compound	symmetry	case	method	remark	result
K2Se3	Cmc21, orthorhombic	-	r2SCAN+rVV10 and r2SCAN	-	centre of the most intense infrared absorption band 232 cm^-1; integrated intensity of the strongest infrared absorption band 191 km/mol; total infrared absorption intensity 509 km/mol; frequency of the highest polar LO mode 252 cm^-1
L12 VIr3	-	-	r²SCAN	-	vibrational Helmholtz free energy at 50 K 30 meV atom⁻¹; vibrational Helmholtz free energy at 100 K 26 meV atom⁻¹; vibrational Helmholtz free energy at 200 K 8 meV atom⁻¹; vibrational Helmholtz free energy at 298 K -21 meV atom⁻¹; vibrational Helmholtz free energy at 600 K -154 meV atom⁻¹; vibrational Helmholtz free energy at 1000 K -390 meV atom⁻¹
CdAsP	I212121	-	r²SCAN	-	position of the strongest Raman peak 327 cm^-1; area percentage of the strongest Raman peak 37; Raman efficiency dS/dΩ of the most intense line 3700 ×10⁻⁹ per cm per sr; Raman efficiency summed over all modes 9800 ×10⁻⁹ per cm per sr; average electronic contribution to the dielectric constant 11.00
anti-K2NiF4-type Ca4P2O	-	-	r²SCAN	-	electron Fröhlich parameter α_e 1.31; E_b (electron polaron) 51 meV; electron polaron effective mass 0.42 m_e; hole Fröhlich coupling constant 2.01; polaronic binding energy of a hole 78 meV; hole-polaron mass m_pol 1.3 m_e
ZrCuSiAs-type LaMnAsO	P4/nmm	at 300 K	r²SCAN	-	lattice contribution to the thermal conductivity along a within one grain of size 100 nm 8.7 W/(m K); κ_L along b in a single 100 nm grain 8.7 W/(m K); c-axis κ_ph within one 100 nm crystallite 2.2 W/(m K)
Ti5Si3C	P63/mcm, hexagonal	-	r²SCAN	-	high-energy cut-off of the phonon spectrum 86 meV
TmPS	Pnma	at 300 K	r²SCAN	-	lattice contribution to the thermal conductivity along a within one grain of size 100 nm 5.7 W/(m K); κ_L along b in a single 100 nm grain 6.1 W/(m K); c-axis κ_ph within one 100 nm crystallite 1.8 W/(m K)
Cs2TlInBr6	Fm-3m, cubic	-	r2SCAN+rVV10	has imaginary modes	most imaginary phonon frequency -24 cm^-1; ω_max 207 cm^-1; ω_LO,max at Γ 205 cm^-1
Sr4SnSe5	I4, tetragonal	conduction electrons	r2SCAN + spin-orbit coupling	-	maximum power factor per unit relaxation time (PF/τ) at room temperature 52 ×10¹⁰ W/(m K² s); maximum power factor per unit relaxation time (PF/τ) at 600 K 80 ×10¹⁰ W/(m K² s); maximum power factor per unit relaxation time (PF/τ) at 900 K 100 ×10¹⁰ W/(m K² s)
VGe2	P6222, hexagonal	-	r²SCAN	-	a-axis thermal pressure coefficient at room temperature 5.0 MPa/K; thermal pressure coefficient along the b axis at room temperature 5.0 MPa/K; thermal pressure coefficient along the c axis at room temperature 5.0 MPa/K
YTaB4	P6/mmm, hexagonal	-	PBEsol + spin-orbit coupling	-	high-energy cut-off of the phonon spectrum 100 meV
Ag2BeGeS4	I-4, tetragonal	-	r²SCAN	-	implicit (volume expansion) part of the temperature derivative of the energy gap at room temperature -0.08 meV/K; implicit (lattice dilation) part of the zero-point bandgap correction -24 meV; ΔE_g(300 K) from thermal expansion (incl. zero-point) -36 meV
orthorhombic SrSnO3	Pnma, orthorhombic	-	r²SCAN	-	ε_inf 3.99; ε_0 − ε_∞ 11.9; refraction index 2.00; birefringence Δn 0.008; below-bandgap Fresnel reflectance 0.111; α_e 7.89 Å³ per formula unit
Mg7NiO8	P4/mmm, tetragonal	evaluated at temperature T = 600 K	r2SCAN+U	-	median mean free path Λ of thermal energy carriers 71 nm; median v_g of heat-carrying phonons 5.7 km/s; median relaxation time of heat-carrying phonons 13 ps
CaYO(BO3)	Pnma, orthorhombic	-	r²SCAN	without LO-TO splitting	highest optical phonon frequency at Γ 1345 cm^-1
Ca2La2MgTi3O12	P1, triclinic	-	r²SCAN	-	position of the strongest Raman peak 74 cm^-1; area percentage of the strongest Raman peak 19; Raman efficiency dS/dΩ of the most intense line 550 ×10⁻⁹ per cm per sr; Raman efficiency summed over all modes 2900 ×10⁻⁹ per cm per sr; average electronic contribution to the dielectric constant 5.08